CaCl$_8$Na$_6$ in Fm$\bar{3}$m; r²SCAN; B/G ratio 1.58; longitudinal speed of sound 4.38 km s⁻¹; transverse elastic wave velocity v$_t$ 2.57 km s⁻¹; Debye sound velocity v$_D$ 2.85 km s⁻¹; θ$_D$ 294 K; lower limit of lattice thermal conductivity 0.64 W m-1 K-1
Co$_5$Rh in Amm2; r²SCAN; electronic density of states at the Fermi level N(E$_F$) 0.75 per eV per atom
O$_7$Pr$_3$Ru in Amm2; r2SCAN shifted to the HSE06 gap; refractive index along the a axis at 589 nm 2.42; refractive index n along [010] at λ = 589 nm 2.44; index of refraction for c-polarized light (589 nm) 2.39
Gd$_2$MnO$_7$Sb in Imma; r2SCAN+U; avg. Bader charge (Gd) 2.19 e; avg. Bader charge (Mn) 1.87 e; avg. Bader charge (Sb) 3.06 e; avg. Bader charge (O) -1.33 e